PBEsol gives orthorhombic Pca2₁ Hf0.5Zr0.5O2 (Hf16Zr16O64 SQS supercell, one configuration, matched to the polar phase's (001) plane at 0% biaxial strain, own lowest-energy orientation) (remark: not checked against measurements) an energy above the polar Pca2_1 film of 0.0 meV per formula unit.
transition-state theory on optB88-vdW//r²SCAN+rVV10 predicts that the reaction O-H* + MoCp2H2 → O-MoH(C5H5)2* + H2 (MoCp2H2 = bis(cyclopentadienyl)dihydridomolybdenum) at a full inhibitor layer of bis(dimethylamino)dimethylsilane (bound by SiMe2(NMe2)2 + H* → SiC4H12N* + C2H7N; 2.1 per nm²), less one molecule per cell, on a-SiO2 with a surface OH coverage of 4.1 per nm² (10 Pa gas pressure, 1.45 nm² cell) (remark: not checked against measurements; one patch of a glass that a learned potential made; the reference layer relaxed to a lower form; the slab has a lower form; with estimated vibrations) has a −kB d ln k_des/d(1/T) of the gaseous product at 250 °C of 0.04 eV and a log10 of the first-order rate constant for desorption of the gaseous product in s⁻¹ at 250 °C of 11.9.
HSE06 on r²SCAN+rVV10 geometries predicts that an unsupported 3-cation-layer ZrO2 (011) slab cleaved from the monoclinic P21/c phase (pristine surface) (remark: not checked against measurements; the k-mesh can miss a band edge) has a bulk-based electron affinity of the surface with the higher vacuum level of 2.58 eV and a bulk-referenced electron affinity (lower-vacuum-level side) of 1.88 eV.
LAK gives interstitial O in a stack with an a-HfO2 dielectric, TaN(001) top and bottom electrodes and 4.8 extra O per nm² (interface 1, 9.7 Å from the electrode's outermost plane, within the amorphous HfO2, 8.0×10¹³ per cm²) (remark: one site in one model; includes a wider rearrangement of the stack; a lone defect's would differ; only one void was searched; not checked against measurements) a formation energy with EF at the electrode Fermi level, relative to O2 molecules of -3.91 eV.
PBEsol gives the CsCl-type NiAl(110) / 4 atomic planes of bcc Mo(110) / CsCl-type NiAl(110) junction (listed from the bottom up, matched at 4:6:4 surface cells, strained by up to 2.5%, each crystal's close-packed rows turned from the last one's by 16° then 16°) (remark: the same calculation in r2SCAN missed its lab check; an idealized interface) a W_adh between Mo and the upper NiAl slab of 3.92 J m-2.
r²SCAN on HSE06 geometries gives the indium vacancy in bixbyite In2O3 (q = 0, S = 1/2, 6-fold coordinated In site with a mean O–In distance of 2.19 Å, approximate C2 symmetry) a net spin magnetization summed over all In sites of -0.01 electrons and a net spin magnetization summed over all O sites of 1.01 electrons.
r²SCAN+rVV10 with PBEsol's Born charges and ε∞ gives (Y, Nb) co-doped BaTiO3 perovskite (1 Y and 1 Nb on Ti sites per 8 f.u.) (most stable arrangement identified, unstressed, Cm (No. 8), pseudo-cubic frame a ≤ b ≤ c, mechanically clamped monodomain at 0 K) (remark: this method missed its lab check; the cell is polar, so this may be a frozen ferroelectric's response) an orientationally averaged static dielectric constant of 37.0, an εs along a of 42.8, a static dielectric constant along b of 42.8 and a static dielectric tensor component εcc of 25.4.
r²SCAN on PBEsol geometries predicts that randomly distributed substitutional C on Si sites in CoSi2 (Fm-3m) (2.9 defects per 100 lattice sites, i.e. 4% of the Si sublattice) (remark: many defects may have changed form on relaxing) has an approximate Co share of the projected DOS at the Fermi level of 79 %, an approximate Si share of the projected DOS at the Fermi level of 20 % and an approximate C share of the projected DOS at the Fermi level of 1 %.
r2SCAN gives an iron substitutional on aluminum in corundum (Al2O3) (total magnetic moment 3 μB for q = +2 and 2 μB for q = +1) (remark: such values missed their lab check) a luminescence band width at 0 K for capture of an electron by the defect with charge +2 of 0.66 eV.
PBEsol on r²SCAN+rVV10 geometries gives a vacuum-separated Hf0.5Zr0.5O2 (111) slab containing 5 cation planes and constructed from the non-centrosymmetric orthorhombic structure (space group Pca2_1) (polar c axis, alternating Hf/Zr planes, 1 × (F⁻ added to the positive face, O → F on the negative face) per 45 Å² surface cell) (remark: not checked against measurements) an E_surf (mean of both faces, relative to the crystal and free HF and H2O at 0 K) of 0.81 J m-2, an energy measured from bulk monoclinic (P21/c) and reservoirs of free HF and H2O at 0 K of 284.6 meV per cation, a polymorph energy of the bulk from which the slab was cut, measured from the monoclinic (P21/c) bulk of 55.2 meV per cation, a ΔE per added surface charge pair vs. the bare slab (HF consumed, H2O released, ΔE < 0 is favorable) of -3.062 eV and a vacuum level on the side the polarization points toward minus that on the opposite side of 0.44 eV.
PBE0-D3(BJ)//ωB97X-D3(BJ) predicts that the gas-phase dissociative ionization e⁻ + Hf(NH2)(NMe2)3 → Hf(NH2)(NMe2)2⁺ + NMe2 + 2 e⁻ (remark: not checked against measurements) has a thermochemical threshold at 0 K of 9.32 eV.
ωB97M-V//ωB97X-D3(BJ) predicts that the gas-phase dissociation TiCl3(SMe)⁻ → TiCl2(SMe) + Cl⁻ (remark: not checked against measurements; unsure, as CCSD(T) disagrees) has a ΔE of dissociation at 0 K of 3.10 eV.
r²SCAN-D4//ωB97X-D3(BJ) predicts that gaseous MoO(OEt)⁻ (triplet, anion of: ethoxooxomolybdenum) (remark: the singlet is spin-contaminated, so the true gap is probably about twice this) has a singlet–triplet electronic energy gap (ES − ET) of 0.12 eV.
r2SCAN gives Ba (Cmcm) (a < c < b) (remark: the structure isn't fully relaxed; the lattice has imaginary phonons at 295 K in one or more functionals) a cell parameter a of 4.427 Å, a lattice constant b of 8.010 Å and a cell length c of 7.466 Å.
PBE0-D3(BJ) on r²SCAN+rVV10 geometries gives the reaction Si-O + H2O → Si-OH + H-O of one molecule with one Si-O bond in amorphous-phase Si4O5N2 (at one 1.67 Å bond in a bridge with Si–O–Si angle 91°, chosen for an energetically low product, nearest neighbours 3 O and 1 N for the attacked Si and 2 Si for the leaving O) (remark: the same calculation in r2SCAN+rVV10 missed its lab check on reaction energies; a learned potential made the glass) a reaction energy relative to the gas-phase molecule and the pristine glass (negative = exothermic) of -1.15 eV.
RPBE predicts that a single Mo adatom on one layer of pseudomorphic Cu on Ru(0001) (remark: the same calculation in r2SCAN+rVV10 missed its lab check on metal adatoms; the adatom is metastable, as it's lower once it enters or rearranges the surface; it's partly embedded in the top layer; the added element's arrangement is assumed) has an E_ads (vs. isolated atom, negative = bound) of -2.572 eV.
r²SCAN+rVV10 predicts that the etch step CH2F2(g) → CH2F (on 1 Ge) + F (on 1 Ge) (CH2F2 breaking its C-F bond) on bare p(2×2)-reconstructed Ge(100) surface (buckled dimers) (simulation box with 1.28 nm² in-plane area) (remark: not checked against measurements) has a ΔE_ads prior to reaction (< 0 when bound) of -0.33 eV and a relative energy of the product (separated reactants = 0) of -1.67 eV.
HSE06 predicts that Be on C's site in C (Fd-3m) (net spin 3 μB at charge +1 and 2 μB at charge 0) (remark: the spin is unsure; such energies were too low in their lab check) has a vertical PL energy, conduction band electron captured by the defect at q = +1 of 4.91 eV and a vertical absorption energy for exciting a valence band electron to the defect at charge +1 of 0.38 eV.
HSE06 gives V_O in TiN(001)/a-Ta2O5/TiN(001) with 5.2 additional O/nm² (1.9 Å from the outermost electrode layer at interface 2, site with 1 Ta + 1 Ti nearest neighbours, areal density 8.6×10¹³ cm⁻²) (remark: one site in one model; only metastable here; not checked against measurements) a formation energy with EF at the electrode Fermi level, relative to O2 molecules of 2.90 eV, an E(O in the electrode on an inner N site, that N displaced towards or into the interface) − E(O at this site) of 3.13 eV, an energy change on transferring O from this site to a pre-existing N vacancy in the gate metal (negative if favorable) of -1.37 eV and an O transfer energy from this site to the nearer interface (negative = favourable) of 0.16 eV.
detailed balance with unit sticking on rev-vdW-DF2 predicts that the cyclo[C(CH3)(SiCl3)CHCHCHCH] ring adsorbed on Si-terminated PtSi(011) (b < a < c setting) (remark: this method missed its lab check on binding energies) has a log10(kd/s⁻¹) for desorption at 200 °C of 0.5, a log10(kd/s⁻¹) for desorption at 300 °C of 3.8 and a log10(kd/s⁻¹) for desorption at 400 °C of 6.1.
B3LYP-D4/C-PCM gives the second transition state in the aqueous cleavage of the Si-O bond of Si(OSiH3)2F-OSiH3 (a cluster model of SiO2) by acid hydrolysis with H3O⁺ (3 further explicit waters, etchant at 1 mol/L, associative path; at this point: Si-O breaks and 2 H transfers) an internuclear distance of the scissile Si–O bond to the leaving group of 2.328 Å and an imaginary frequency (absolute value) of 200 1/cm.
HSE06 predicts that near-interfacial V_O defect with one F atom added, a-HfO2 on a-InGa3Zn2O8 (0.1 Å deep in a-HfO2, measured from interface 2) (remark: one site in one model) has a total spin magnetic moment (q = +1) of 0.00 Bohr magnetons, a nearest-neighbour distance of the F atom (F–Hf), q = +1 of 2.153 Å and an intrinsic atomic orbital charge, F atom, q = +1 of -0.56 e.
B3LYP-D4/C-PCM gives the Ge–Cl bond-breaking reaction between the F⁻ anion and Ge(OH)3-Cl with water as solvent (3 additional explicit water molecules, 1 M etchant, associative mechanism) (remark: this method missed its lab check) a ΔG at 25 °C from the lower to the upper of the two points defining the ωB97M-V barrier of 24.3 kJ/mol.
ωB97M-V//ωB97X-D3(BJ) predicts that the gas-phase dissociation Sn(allyl)2⁻ (rearranged) → Sn(allyl) + allyl⁻ (remark: not checked against measurements) has a ΔE of dissociation at 0 K of 2.04 eV.
r²SCAN+rVV10 gives a single W adatom on Ir(100) a ΔE for adatom–surface atom exchange of -0.431 eV.
PBE0-D3(BJ)/SMD//B3LYP-D4 predicts that HCl attack on an In(OH)2(H2O)-PH2 cluster representing InP with In–P bond rupture in aqueous medium (3 additional explicit water molecules, 1 M preassociated etchant, incoming ligand binds to the metal first) (remark: this method missed its lab check; the change with temperature is unreliable; the metal has fewer neighbors than in many solids, so may react far more easily than its film; the metal may hold too few waters; ωB97M-V's barriers on metals are below measured ones) has a log10 of the Eyring rate constant per bond (s⁻¹) at 80 °C and 1 M preassociated etchant of 0.4.
rev-vdW-DF2//r²SCAN+rVV10 predicts that the reaction Y* + 3 F* + 3 SiH4(g) → Y vacancy + YH3(g) + 3 SiH3F(g) at a top Y atom (originally bonded to 8 F) on (010) surface of YF3 (periodic surface cell, 1.66 nm² in area) (remark: r2SCAN+rVV10 missed its lab check on which materials etch) has an overall ΔE per removed atom of 9.70 eV.
r²SCAN-D4/SMD//B3LYP-D4 predicts that Si-N bond scission by aqueous HCl in Si(OH)3-N(SiH3)2 (a model cluster for Si3N4) (3 additional explicit water molecules, 1 M preassociated etchant, direct pathway without adduct formation) (remark: this method missed its lab check; ωB97M-V's Si-N barriers are far below those from measured etch rates) has a Δ‡G at 25 °C (greatest increase from the reactants or any preceding local minimum) of 64.2 kJ/mol and a log10 of the Eyring rate constant per bond (s⁻¹) at 25 °C and 1 M preassociated etchant of 1.5.
HSE06 on r²SCAN geometries gives a Ga atom (bonded to 5 O; to 4 O without the defect; 2.34 Å from the defect) at interstitial H (charge +1; as a hydroxyl; nearest metals Ga at 2.3 Å, Ga at 2.7 Å, In at 2.8 Å, Zn at 2.9 Å and In at 3.0 Å) in a-InGaZnO4 obtained at a quenching rate of 3 K ps⁻¹ (remark: such values missed their lab check; a learned potential made the glass; includes a lasting rearrangement of the glass) a ⁷¹Ga C_Q of -17.1 MHz.
transition-state theory on r²SCAN+rVV10 gives the reaction [C4H9S]* + HfCl4 → Cl* + [C4H9S]HfCl3 at a full inhibitor layer of butanethiol (bound by BuSH + OH* → C4H9S* + H2O; 3.3 per nm²) on amorphous HfO2 with 6.7 OH per nm² (1.19 nm² cell, gas at 10 Pa) (remark: not checked against measurements; from a constrained structure, not a true saddle; one patch of a glass that a learned potential made; the products lie above the transition state; with estimated vibrations) a base-10 logarithm of the Arrhenius A factor for reaction from the adsorbed precursor state in s⁻¹ at 250 °C of 13.1 and a decadic logarithm of the rate coefficient in s⁻¹ for reaction out of the adsorbed state at 250 °C of 2.1.
PBEsol gives Hf0.5Zr0.5O2:Gd,Sc (P21/c monoclinic), Gd on 3.12% and Sc on 3.12% of cation sites, compensating vacancies on 1.56% of O sites (zero stress, one Hf15Zr15GdScO63 special quasirandom structure (SQS)) an εr^S (static, mean) of 19.2, a lowest principal static dielectric constant at constant strain of 16.0, a median principal value of the static relative permittivity tensor, constant strain of 20.0 and an ε_max^S (static, largest principal value) of 21.7.
RPBE ΔSCF on r²SCAN+rVV10 geometries gives a C atom (in C4H8O; bonded to 2 H and 2 C; one of 2 alike) of reacted butanal (turned into C4H9O2 (with OH from the slab, on Ti)) on TiN(111) with a mixed O/OH termination (O:OH = 2:1) filling all sites of the next N layer (1.08 nm⁻² coverage) (remark: its lab check passed, but had no case like this; an idealized termination; other products may be lower; the hole is probably overscreened in this small cell) a BE(C 1s) relative to the Fermi edge with single-line experimental calibration of 285.17 eV.